With rev-vdW-DF2, we obtain for Co(cyclo[C(CHCH3)CHCHCHCH])(EtCp) adsorbed on Co/Si-terminated CoSi2(110) a shortest Co–Si bond length between adsorbate and surface of 2.27 Å, a shortest C–Co bond length between adsorbate and surface of 2.14 Å, a shortest C–Si bond length between adsorbate and surface of 1.89 Å, a maximum C–C bond distance in the adsorbate of 1.54 Å and a d$_{max}$(Co-C) within the adsorbate of 2.22 Å.